First-principles data

Cs2Li2US4 in C2/m
functional: r2SCAN+rVV10
quadrupole coupling size (Li): 0.054 MHz
highest NQR line (Li): 0.031 MHz

SrIrPdGe2 in I-4m2
functional: r2SCAN
quadrupole coupling size (Ir): 208 MHz
highest NQR line (Ir): 104 MHz

CaLa2Mg5 in I4/mmm
functional: r2SCAN
quadrupole coupling size (La): 45.4 MHz
highest NQR line (La): 9.74 MHz

MgHgSi2P4 in I-4
functional: r2SCAN
quadrupole coupling size (Hg): 110 MHz
highest NQR line (Hg): 54.8 MHz